{"formula": "monoclinic hafnium oxide", "sg": "P2_1/c", "case": "pair made of Li in an interstitial position and an Y-for-Hf substitution, charge +1, spin 1/2, about C1 symmetry, nucleus: Hf with 7 O at 2.04 to 2.20 Å, 2.1 Å from the atom with the most spin", "xc": "HSE06", "remark": "a lower, rearranged state exists; the isotropic part lacks core polarization", "smallest-magnitude principal value of the ¹⁷⁷Hf hyperfine tensor [MHz]": -19.3, "¹⁷⁷Hf A-tensor eigenvalue of intermediate magnitude [MHz]": -20.7, "largest-magnitude principal value of the ¹⁷⁷Hf hyperfine tensor [MHz]": -22.3}